Compound, System, Functional, Average F–In bond length over 2 bonds to the defect F [Å]
bixbyite In2O3, "F on the O site, charge state +1, C1 symmetry", PBEsol at r2SCAN's lattice, 2.261